MACE-MPA-0 (machine-learned potential) gives In4Ag (R-3m) a lowest Γ-point phonon frequency excluding acoustic modes (imaginary reported as negative) of 21.45 1/cm. GGA-PBEsol predicts that AlBN2 (P3m1) (-0.75% biaxial strain in the (0001) plane) has a lowest Γ-point phonon frequency excluding acoustic modes (imaginary reported as negative) of 301.1 1/cm, an average electronic part of the relative permittivity of 4.938, a polarization-averaged long-wavelength refractive index of 2.222 and a double refraction (ne − no) of 0.019. PET-MAD-S 1.6 (machine-learned potential) gives Hg2MgSTe2 (P3m1) a lowest Γ-point phonon frequency excluding acoustic modes (imaginary reported as negative) of 19.31 1/cm. MACE-MPA-0 (machine-learned potential) predicts that Zn2Pt2Sm (P4/mmm) has a lowest Γ-point phonon frequency excluding acoustic modes (imaginary reported as negative) of 72.11 1/cm. EAM (force field) gives Ni4Ta3 (I4/mmm) (remark: doubtful: it relaxed to a cell whose proportions differ from the given one's by over 8%) a lowest Γ-point phonon frequency excluding acoustic modes (imaginary reported as negative) of 57.75 1/cm. GGA-PBEsol gives Ga2Ni3IrMn2 (P-4m2) a lowest Γ-point phonon frequency excluding acoustic modes (imaginary reported as negative) of 123.9 1/cm. DFT-LDA predicts that CdSbAs (P3m1) has a lowest Γ-point phonon frequency excluding acoustic modes (imaginary reported as negative) of 94.64 1/cm. SevenNet-0 (machine-learned potential) gives AlNi7 (Fm-3m) a lowest Γ-point phonon frequency excluding acoustic modes (imaginary reported as negative) of 120.1 1/cm. MACE-MPA-0 (machine-learned potential) gives Mg6FeGe2 (P-62m) a lowest Γ-point phonon frequency excluding acoustic modes (imaginary reported as negative) of 58.79 1/cm. rev-vdW-DF2 gives Co2PtAl3 (P4/mmm) a lowest Γ-point phonon frequency excluding acoustic modes (imaginary reported as negative) of 73.39 1/cm. GFN1-xTB (tight binding) predicts that In3Ga2P4As (I-4m2) has a lowest Γ-point phonon frequency excluding acoustic modes (imaginary reported as negative) of 29.68 1/cm. HSE predicts that PtAu7 (I4/mmm) has a lowest Γ-point phonon frequency excluding acoustic modes (imaginary reported as negative) of 60.27 1/cm. MACE-MPA-0 (machine-learned potential) gives Mo2Ta (Fd-3m) a lowest Γ-point phonon frequency excluding acoustic modes (imaginary reported as negative) of 104.9 1/cm. r²SCAN gives PtCsO6I (P312) a lowest Γ-point phonon frequency excluding acoustic modes (imaginary reported as negative) of 51.55 1/cm. SevenNet-0 (machine-learned potential) predicts that GaYH4F2 (I4/mmm) has a lowest Γ-point phonon frequency excluding acoustic modes (imaginary reported as negative) of -364.1 1/cm. GGA-PBEsol predicts that AlRu12Si3 (P4/mmm) has a lowest Γ-point phonon frequency excluding acoustic modes (imaginary reported as negative) of -77.70 1/cm.